amorphous gallium-zinc oxide (2:1 Ga:Zn), Ga atom (with a share of the trapped electrons; neighbours O at 1.91, 1.96 and 1.99 Å; nearest metal Zn at 2.46 Å; 1.59 Å from the defect) at an O vacancy (charge 0; the missing O was bonded to 2 Ga and 1 Zn; nearest metals Ga at 1.6 Å, Zn at 1.8 Å, Ga at 2.3 Å, Ga at 2.5 Å and Zn at 3.4 Å); r2SCAN meta-GGA (remark: a learned potential made the glass); change in s-orbital occupation in the atomic sphere relative to the same atom in the defect-free structure 0.17
amorphous indium-zinc oxide (2:1 In:Zn), In atom (with a share of the trapped electrons; neighbours O at 2.13, 2.15 and 2.24 Å; nearest metal Zn at 3.20 Å; 1.56 Å from the defect) at an O vacancy (charge 0; the missing O was bonded to 3 In; nearest metals In at 1.6 Å, In at 2.0 Å, In at 2.4 Å, Zn at 3.1 Å and In at 3.5 Å); r2SCAN meta-GGA (remark: a learned potential made the glass); change in s-orbital occupation in the atomic sphere relative to the same atom in the defect-free structure 0.17
amorphous InGaZnO_x (In/Ga/Zn molar ratio 1/4/1), Zn atom (with a share of the trapped electrons; neighbours O at 2.02, 2.04 and 2.04 Å; nearest metal In at 2.57 Å; 2.3 Å from the defect) at interstitial H (charge -1; as a hydroxyl; nearest metals Zn at 2.3 Å, Ga at 2.3 Å, In at 2.5 Å, Ga at 2.8 Å and Ga at 3.0 Å); r2SCAN meta-GGA (remark: a learned potential made the glass; metals trap two of the electrons, and in HSE06 such forms are almost never as stable as charge +1); change in s-orbital occupation in the atomic sphere relative to the same atom in the defect-free structure 0.11
amorphous InGaZnO_x (In/Ga/Zn molar ratio 1/2/1), Ga atom (with a share of the trapped electrons; neighbours O at 1.89, 1.94 and 1.95 Å; nearest metal In at 2.81 Å; 1.81 Å from the defect) at an O vacancy with one H 3.9 Å away (charge -1; as H on metal; the missing O was bonded to 1 In, 2 Ga and 1 Zn; the metals nearest to the vacant site are Ga at 1.8 Å, In at 2.0 Å, In at 2.2 Å, Zn at 2.5 Å and In at 3.2 Å); r2SCAN meta-GGA (remark: a learned potential made the glass; the structure isn't a minimum in HSE06; metals trap two of the electrons, and in HSE06 such forms are almost never as stable as charge +1); change in s-orbital occupation in the atomic sphere relative to the same atom in the defect-free structure 0.13
amorphous In-Ga-Zn oxide (In:Ga:Zn = 2:1:1), In atom (with a share of the trapped electrons; neighbours O at 2.13, 2.18, 2.23 and 2.28 Å; H at 2.10 Å; nearest metal In at 3.02 Å; 1.98 Å from the defect) at an O vacancy holding one H (charge -1; as H on metal; the missing O was bonded to 2 In and 1 Ga; nearest metals In at 2.0 Å, In at 2.1 Å, Ga at 2.1 Å, Zn at 2.7 Å and Zn at 3.2 Å); r2SCAN meta-GGA (remark: a learned potential made the glass; it may ionize in a larger cell; metals trap two of the electrons, and in HSE06 such forms are almost never as stable as charge +1); change in s-orbital occupation in the atomic sphere relative to the same atom in the defect-free structure 0.06
amorphous Ga-Zn oxide (Ga:Zn = 1:1), Zn atom (with a share of the trapped electrons; neighbours O at 1.95, 1.98 and 2.08 Å; nearest metal Ga at 2.37 Å; 4.7 Å from the defect) at an O vacancy holding one H (charge -1; as H on metal; the missing O was bonded to 1 Ga and 2 Zn; nearest metals Zn at 1.5 Å, Zn at 2.1 Å, Ga at 2.7 Å, Ga at 2.9 Å and Ga at 3.4 Å); r2SCAN meta-GGA (remark: a learned potential made the glass; metals trap two of the electrons); change in s-orbital occupation in the atomic sphere relative to the same atom in the defect-free structure 0.09
amorphous InGaZnO_x (In/Ga/Zn molar ratio 2/3/1), Ga atom (with a share of the trapped electrons; neighbours O at 1.86, 1.93 and 1.94 Å; nearest metal Ga at 2.49 Å; 3.1 Å from the defect) at interstitial H (charge -1; as a hydroxyl; nearest metals In at 2.3 Å, Ga at 2.5 Å, Ga at 2.6 Å, Ga at 2.7 Å and Zn at 3.0 Å); r2SCAN meta-GGA (remark: a learned potential made the glass; metals trap two of the electrons, and in HSE06 such forms are almost never as stable as charge +1; includes a lasting rearrangement of the glass); change in s-orbital occupation in the atomic sphere relative to the same atom in the defect-free structure 0.08
amorphous indium-zinc oxide (1:3 In:Zn), Zn atom (with a share of the trapped electrons; neighbours O at 2.03 and 2.10 Å; H at 1.58 Å; nearest metal Zn at 2.66 Å; 1.28 Å from the defect) at an O vacancy holding one H (charge -1; as H on metal; the missing O was bonded to 1 In and 3 Zn; nearest metals Zn at 1.3 Å, In at 2.0 Å, Zn at 2.1 Å, Zn at 2.3 Å and Zn at 3.1 Å); r2SCAN meta-GGA (remark: a learned potential made the glass; it may ionize in a larger cell; metals trap two of the electrons, and in HSE06 such forms are almost never as stable as charge +1); change in s-orbital occupation in the atomic sphere relative to the same atom in the defect-free structure 0.09
amorphous InGaZnO_x (In/Ga/Zn molar ratio 3/2/1), In atom (with a share of the trapped electrons; neighbours O at 2.14, 2.17, 2.21 and 2.37 Å; nearest metal Ga at 2.63 Å; 2.1 Å from the defect) at an O vacancy holding one H (charge -1; as H on metal; the missing O was bonded to 2 In, 1 Ga and 1 Zn; nearest metals Ga at 1.6 Å, In at 2.1 Å, In at 2.2 Å, Zn at 2.9 Å and Zn at 3.0 Å); r2SCAN meta-GGA (remark: a learned potential made the glass; it may ionize in a larger cell; metals trap two of the electrons, and in HSE06 such forms are almost never as stable as charge +1); change in s-orbital occupation in the atomic sphere relative to the same atom in the defect-free structure 0.13
a-InGaZnO₄ (cooling rate 3 K/ps), Ga atom (with a share of the trapped electrons; neighbours O at 1.89, 1.89 and 1.99 Å; nearest metal Zn at 2.50 Å; 1.43 Å from the defect) at an O vacancy with one H 2.4 Å away (charge -1; as H on metal; the missing O was bonded to 2 Ga and 1 Zn; the metals nearest to the vacant site are Zn at 1.4 Å, Ga at 1.4 Å, Ga at 2.0 Å, Zn at 3.4 Å and Zn at 3.7 Å); r2SCAN meta-GGA (remark: a learned potential made the glass; it may ionize in a larger cell; metals trap two of the electrons, and in HSE06 such forms are almost never as stable as charge +1); change in s-orbital occupation in the atomic sphere relative to the same atom in the defect-free structure 0.10
amorphous InGaZnO_x (In/Ga/Zn molar ratio 2/1/3), In atom (with a share of the trapped electrons; neighbours O at 2.05, 2.18, 2.50 and 2.50 Å; nearest metal In at 2.72 Å; 1.36 Å from the defect) at an O vacancy holding one H (charge -1; as H on metal; the missing O was bonded to 2 In and 2 Zn; nearest metals In at 1.4 Å, In at 2.3 Å, Zn at 2.4 Å, Zn at 3.1 Å and Zn at 3.1 Å); r2SCAN meta-GGA (remark: a learned potential made the glass; it may ionize in a larger cell; metals trap two of the electrons, and in HSE06 such forms are almost never as stable as charge +1); change in s-orbital occupation in the atomic sphere relative to the same atom in the defect-free structure 0.23
amorphous indium-gallium oxide (2:1 In:Ga), In atom (with a share of the trapped electrons; neighbours O at 2.13, 2.19 and 2.40 Å; nearest metal In at 3.12 Å; 4.07 Å from the defect) at an O vacancy holding one H (charge -1; as H on metal; the missing O was bonded to 4 In; nearest metals In at 2.0 Å, In at 2.2 Å, In at 2.4 Å, In at 2.6 Å and Ga at 3.4 Å); r2SCAN meta-GGA (remark: a learned potential made the glass; it may ionize in a larger cell; metals trap two of the electrons, and in HSE06 such forms are almost never as stable as charge +1; includes a lasting rearrangement of the glass); change in s-orbital occupation in the atomic sphere relative to the same atom in the defect-free structure 0.35